## Sr<sub>3</sub>MnTi<sub>4</sub>O<sub>12</sub> (strontium manganese titanium oxide) in P4<sub>2</sub>/nmc, tetragonal
r2SCAN+U results
remark: the magnetic order is undecided
net moment: 0.2 μB per atom

## ScHf<sub>5</sub>O<sub>11</sub>(OH) in P2<sub>1</sub>/c, monoclinic
DFT (r2SCAN) results
net moment: 0.0 μB per atom

## Rb<sub>2</sub>PdTeO<sub>5</sub> in Cmcm, orthorhombic
DFT (r2SCAN) results
net moment: 0.0 μB per atom

## GaCl<sub>2</sub>F in Immm, orthorhombic
DFT (r2SCAN) results
net moment: 0.0 μB per atom

## Ti4CuC3 in P63/mmc
DFT (r2SCAN) results
remark: the magnetic order is undecided
net moment: 0.1 μB per atom

## NaTi<sub>5</sub>O<sub>4</sub> (sodium titanium oxide) in R3m, rhombohedral
r2SCAN+rVV10 results
net moment: 0.0 μB per atom

## Li6Cd2ZnSi3Se12 in Pc
r2SCAN+rVV10 results
net moment: 0.0 μB per atom

## YAuTe<sub>2</sub> (yttrium gold telluride) in P3m1, trigonal
DFT (r2SCAN) results
net moment: 0.0 μB per atom

## LaIrO<sub>3</sub> (lanthanum iridium oxide) in Pnma, orthorhombic
r2SCANh results
net moment: 0.0 μB per atom

## Bi<sub>4</sub>Ge<sub>5</sub>HO<sub>14</sub>(BO<sub>3</sub>) in P1, triclinic
r2SCANh results
net moment: 0.0 μB per atom

## Mg<sub>4</sub>Zn<sub>7</sub>O<sub>11</sub> (magnesium zinc oxide) in R-3m, rhombohedral
DFT (r2SCAN) results
net moment: 0.0 μB per atom

## KBaSr2CdAsS3 in Pm
DFT (r2SCAN) results
net moment: 0.0 μB per atom

## LiCa<sub>3</sub>YMg<sub>3</sub>SeS<sub>7</sub> in R3m, rhombohedral
DFT (r2SCAN) results
net moment: 0.0 μB per atom

## FeSn(BO<sub>3</sub>)<sub>2</sub> in R-3, rhombohedral
r2SCAN+U results
net moment: 0.0 μB per atom

## BaAg<sub>2</sub>SiSe<sub>4</sub> in I-42m, tetragonal
DFT (r2SCAN) results
net moment: 0.0 μB per atom

## AgGaTe2 in P-4m2
r2SCAN+rVV10 results
net moment: 0.0 μB per atom